Calculated properties

Calculations on the gas-phase reaction InMe2(CF3) → InMe2 + CF3 with PBE0-D3(BJ) yield an In-C bond length to the leaving ligand in the reactant of 2.245 angstrom, a sum of Wiberg-Mayer bond orders to the leaving ligand of 0.72, a compliance-based force constant of the bond that breaks of 155 N/m, a q_Bader(LG), reactant (LG = leaving group) of -0.56 e and a vertical bond dissociation energy, electronic energy only of 299 kJ/mol. Calculations on the gas-phase reaction In(nBu)Cl2 → InCl2 + nBu with PBE0-D3(BJ) yield an In-C bond length to the leaving ligand in the reactant of 2.146 angstrom, a sum of Wiberg-Mayer bond orders to the leaving ligand of 0.85, a compliance-based force constant of the bond that breaks of 187 N/m, a q_Bader(LG), reactant (LG = leaving group) of -0.22 e and a vertical bond dissociation energy, electronic energy only of 281 kJ/mol.